Computed values

r2SCAN+SOC run on Cu2GeS3 (space group Imm2), Sn substituting for Ge, 1 in 5 (remark: doubtful: it includes the strain energy of another functional's geometry) finished: substitution energy E_sub = -0.03 eV
PET-OMat-S (machine-learned potential) run on Rb2CaCdF6 (space group Fm-3m), Al substituting for Cd, 1 in 4 finished: substitution energy E_sub = -3.42 eV
DFT-HSE06 run on monoclinic VTi3Si8 (space group C2), point defect Bi_Si (site 5 of 6), 1/24 substitution finished: substitution energy E_sub = 3.43 eV
DFT (LDA) run on trigonal SnTi2S6 (space group P-31m), point defect In_Ti, 1/6 substitution (remark: doubtful: it includes the strain energy of another functional's geometry) finished: substitution energy E_sub = 3.36 eV